DFT results

HF* → F* + H* on Si-terminated NiSi₂(111)
functional: rev-vdW-DF2
remark: not checked against measurements
ΔE of reaction with adsorbates at infinite separation: -1.61 eV

cyclo[CH(CH₂CH₃)CH₂CH₂CH₂CH₂]* → cyclo[C(CH₂CH₃)CH₂CH₂CH₂CH₂]* + H* on Rh(211)
functional: RPBE//rev-vdW-DF2
remark: not checked against measurements
ΔE of reaction with adsorbates at infinite separation: -0.03 eV